Calculated properties

[GFN1-xTB (tight binding)] Si2CGe in Cm: density of states within about 0.4 eV of the Fermi level = 0.091 states/eV per atom
[rev-vdW-DF2] Nb2SSe3 in P3m1, neutral V(Nb) defect (next to 3 S and 3 Se), 24-atom cell (remark: doubtful): density of states within about 0.4 eV of the Fermi level = 0.620 states/eV per atom
[r²SCAN] ZrTa2C3 in P-3m1, neutral V(Ta) defect, 24-atom cell: density of states within about 0.4 eV of the Fermi level = 0.229 states/eV per atom
[revPBE] BaSrZrRuO6 in F-43m: density of states within about 0.4 eV of the Fermi level = 0.287 states/eV per atom, spin polarisation near the Fermi level = -68.90 %, largest spin moment on one atom = 1.360 μB, energy of mixing from Sr2ZrRuO6 and Ba2ZrRuO6 in the I4/m structure = 6.640 meV/atom
[GGA-PBE] Ta2NbC3 in Immm: density of states within about 0.4 eV of the Fermi level = 0.334 states/eV per atom
[GGA-PBE] Ta2Si (ditantalum silicide) in I4/mcm, neutral V(Ta) defect, 24-atom cell: density of states within about 0.4 eV of the Fermi level = 0.561 states/eV per atom
[LDA] Ni8GeSi7 in Cm, Ag(Ni) defect (site 4 of 6), 12.5% Ag: density of states within about 0.4 eV of the Fermi level = 0.334 states/eV per atom
[GFN1-xTB (tight binding)] NbSe2 (niobium(IV) selenide) in Cm: density of states within about 0.4 eV of the Fermi level = 1.062 states/eV per atom
[r²SCAN] hcp Cd in P63/mmc, Al substituting for Cd, 1 in 36: density of states within about 0.4 eV of the Fermi level = 0.220 states/eV per atom
[revTPSS] MgNi2In in I4/mmm: density of states within about 0.4 eV of the Fermi level = 0.588 states/eV per atom
[LDA] SrMg2 in P6_3/mmc, neutral V(Sr) defect, 36-atom cell: density of states within about 0.4 eV of the Fermi level = 0.715 states/eV per atom
[GGA-PBEsol] AuSn in Cmcm, neutral Sn vacancy, under -1.5% of biaxial strain in the (11-20) plane, 32-atom cell: density of states within about 0.4 eV of the Fermi level = 0.371 states/eV per atom
[RPBE] rock-salt germanium carbide (remark: doubtful): density of states within about 0.4 eV of the Fermi level = 0.367 states/eV per atom
[LDA] Sn4S6TeSe in Pm: density of states within about 0.4 eV of the Fermi level = 0.127 states/eV per atom
[GGA-PBEsol] δ3-molybdenum mononitride, neutral He(i) defect, 32-atom cell: density of states within about 0.4 eV of the Fermi level = 0.359 states/eV per atom
[GGA-PBEsol] C15 ZrFe2 in Fd-3m, Mn(Fe) defect, 1 in 16: density of states within about 0.4 eV of the Fermi level = 0.899 states/eV per atom, spin polarisation near the Fermi level = -8.22 %, net spin moment of the cell = 24.23 μB, largest spin moment on one atom = 1.841 μB
[rev-vdW-DF2] SnGeTe2 in Pmn21, Bi substituting for Sn, 12.5% Bi: density of states within about 0.4 eV of the Fermi level = 0.137 states/eV per atom
[r²SCAN] Al2Pd3 in I4/mmm, neutral V(Al) defect, 25-atom cell: density of states within about 0.4 eV of the Fermi level = 0.354 states/eV per atom
[RPBE] InGaSbBi in R3m, neutral In vacancy, 28-atom cell: density of states within about 0.4 eV of the Fermi level = 0.340 states/eV per atom
[LDA] CuAuSn in I4/mmm, neutral V(Au) defect, 30-atom cell: density of states within about 0.4 eV of the Fermi level = 0.317 states/eV per atom
[optB88-vdW] FeB-type titanium monosilicide in Pnma: density of states within about 0.4 eV of the Fermi level = 0.433 states/eV per atom
[r²SCAN] PbSi11 in P3m1, B(Si) defect (site 5 of 11), 1 in 44: density of states within about 0.4 eV of the Fermi level = 0.053 states/eV per atom
[vdW-DF-cx] Hf4N3 in I4/mmm: density of states within about 0.4 eV of the Fermi level = 0.443 states/eV per atom
[revPBE] Ir2P in Fm-3m: density of states within about 0.4 eV of the Fermi level = 0.341 states/eV per atom
[r²SCAN] Mo (molybdenum) in Im-3m: density of states within about 0.4 eV of the Fermi level = 0.602 states/eV per atom
[r²SCAN] NaPt3B in P6/mmm: density of states within about 0.4 eV of the Fermi level = 0.273 states/eV per atom
[GGA-PBE] Sr2TiNbO6 in P4/mmm, neutral C interstitial, 30-atom cell: density of states within about 0.4 eV of the Fermi level = 0.154 states/eV per atom
[r2SCAN+D3(BJ)-ATM] AcH2 (actinium dihydride) in Fm-3m, N(H) defect, 1 in 32: density of states within about 0.4 eV of the Fermi level = 0.274 states/eV per atom
[GGA-PBE] Ga3AsSb2 in P3m1, under +3% of biaxial strain in the (0001) plane ({111} on the underlying cubic axes) (remark: doubtful): density of states within about 0.4 eV of the Fermi level = 0.045 states/eV per atom
[LAK] TaNbN2 in Pmm2, Sb(Ta) defect, under -1% of biaxial strain in the (010) plane ({11-20} on the underlying hexagonal axes), 25% Sb: density of states within about 0.4 eV of the Fermi level = 0.079 states/eV per atom
[GGA-PBE] RuNi2AgAl4 in R-3m, neutral Ru-on-Ni antisite, 32-atom cell: density of states within about 0.4 eV of the Fermi level = 0.344 states/eV per atom
[r²SCAN] TiWAl4 in Amm2: density of states within about 0.4 eV of the Fermi level = 0.523 states/eV per atom